Simulation summary

InSiS (P-3m1) | r2SCAN+rVV10 | mass density 3.99 g/cm^3 | signed distance to the hull of all other phases (positive above) 11 meV atom⁻¹ | E_coh per atom 3.97 eV per atom
NdZr3Ta2 (P-3m1) | r2SCAN | formation enthalpy 0.31 eV per atom
In2O (Pbcm) | r2SCAN | formation enthalpy -0.99 eV per atom
Cr2MnP (I-4), spin polarization neglected | r2SCAN | computed band gap 0.00 eV
Fe2Co2Ge (R-3m) | r2SCAN | elastic shear modulus 89 GPa | Young's modulus 230 GPa
Zn2V3O8 (P63mc) | HSE06 | formation enthalpy -2.24 eV per atom
Cs4SnGe8 (I4mm) | HSE06 | computed direct band gap 2.29 eV | computed band gap including spin-orbit coupling 2.16 eV
ThZr2Se3S3 (P31m) | r2SCAN+rVV10 | formation enthalpy -1.77 eV per atom
Fe2O3 (I212121) | r2SCAN+U | elastic shear modulus 67 GPa | Young's modulus 179 GPa; vs experiment: Fe2O3 (R-3c): shear modulus 91 GPa; Fe2O3 (hematite, R-3c): Young's modulus 200 GPa (approximate)
LaHf3As4 (P-3m1) | r2SCAN+rVV10 | net spin moment 0.00 μB per atom
Cr2Se2S (C2/c) | HSE06 | computed direct band gap 0.69 eV
LaCo2F7 (Pnma) | r2SCAN+U | net spin moment 0.00 μB per atom
ScAlSiO5 (P21/c) | r2SCAN | mass density 3.31 g/cm^3 | signed distance to the hull of all other phases (positive above) 23 meV atom⁻¹ | E_coh per atom 6.69 eV per atom
LaGaO2 (Cmcm), spin polarization neglected | r2SCAN | computed band gap 0.00 eV
CuHfVO5 (P-1) | r2SCAN | maximum magnetic moment on an individual atom 0.32 μB
NbSeO4 (P1) | r2SCAN+rVV10 | mass density 4.24 g/cm^3 | signed distance to the hull of all other phases (positive above) 48 meV atom⁻¹ | E_coh per atom 5.43 eV per atom
PtCrTe2 (C2/m) | r2SCAN | mass density 8.81 g/cm^3 | signed distance to the hull of all other phases (positive above) 172 meV atom⁻¹ | E_coh per atom 3.70 eV per atom | DOS at EF 0.35 per eV per atom
ordered PrB2O4I0.5Cl0.5 (P1) | r2SCAN+rVV10 | elastic shear modulus 32 GPa | Young's modulus 81 GPa
Ga2AlB3 (P-1) | r2SCAN | volume 12.7 A^3/atom
Cd6BeCoCr16S32 (P3m1) | HSE06 (remark: the magnetic order is undecided) | maximum magnetic moment on an individual atom 2.93 μB | Js 0.50 T | min(E_non-FM) − EFM -14 meV per magnetic atom
BaNi3Se4 (P21/m) | r2SCAN | volume 24.9 A^3/atom
MnFeAl (I4mm) | r2SCAN | volume 13.3 A^3/atom
MnRhZnAl2 (I4mm) | r2SCAN | net spin moment 0.00 μB per atom
Y5B (Pmc21) | r2SCAN | volume 28.8 A^3/atom